Simulation summary

MnSr<sub>2</sub>OS<sub>3</sub> (space group No. 2) | DFT-r2SCAN | net magnetic moment μ 0.0 μB/atom
MnSb<sub>2</sub>Se<sub>5</sub> (space group No. 194) | r²SCAN+rVV10 | net magnetic moment μ 0.0 μB/atom
ZnMgSrP<sub>2</sub> (space group No. 156) | LAK | net magnetic moment μ 0.0 μB/atom
FeSb<sub>3</sub>O<sub>6</sub> (space group No. 14) | r²SCAN+U+rVV10 | net magnetic moment μ 0.0 μB/atom
Pa<sub>2</sub>GeS (space group No. 194) | DFT-r2SCAN | net magnetic moment μ 0.0 μB/atom
Sc2VTe4 (space group Cm) | r²SCAN+rVV10 | net magnetic moment μ 0.0 μB/atom
Na2SrSnSe4 (space group I-42m) | r²SCAN+rVV10 | net magnetic moment μ 0.0 μB/atom
FeNiCuKrS<sub>4</sub> (space group No. 12) | r²SCAN+rVV10 | net magnetic moment μ 0.0 μB/atom
TaNbSi2N6 (space group C2/c) | DFT-r2SCAN | net magnetic moment μ 0.0 μB/atom
ThNiBa<sub>2</sub>O<sub>6</sub> (space group No. 194) | DFT-r2SCAN | net magnetic moment μ 0.0 μB/atom
hexagonal La<sub>2</sub>O<sub>3</sub> (space group No. 164) | DFT-r2SCAN | net magnetic moment μ 0.0 μB/atom
Al<sub>6</sub>CuPd<sub>3</sub>Fe<sub>2</sub> (space group No. 123) | DFT-r2SCAN | net magnetic moment μ 0.0 μB/atom